Calculated properties

At the r2SCAN meta-GGA level, a gallium-on-gold substitution in rhombohedral Ca4AuAg2In [R-3m] (sublattice concentration 1/4) shows a cell parameter a of 5.247 Å, a cell length c of 25.61 Å, an average distance from the dopant site to its 8 nearest neighbors of 3.171 Å and a relative change in mean atomic volume of 0.466 %.
At the HSE06 hybrid DFT level, a neutral lead vacancy (site 2 of 7) in orthorhombic Pb7S5SeTe [Imm2] (28-atom simulation cell) shows a calculated largest Eg near the Fermi energy of 0.928 eV and a calculated ε(lowest unoccupied) − ε(highest occupied) of 0.000 eV.
According to r2SCAN meta-GGA, Ag substituting for Ga in zinc-blende GaN [F-43m] (1 in 16) has a net spin magnetisation per cell of 2 Bohr magnetons and a maximum local spin moment of 0.361 Bohr magnetons.
According to r2SCAN meta-GGA, a neutral magnesium vacancy (site 2 of 3) in orthorhombic Mg5Y6Bi [Immm] (24 atoms per supercell, pure elements as reference) has a defect formation enthalpy ΔHf of 1.90 eV.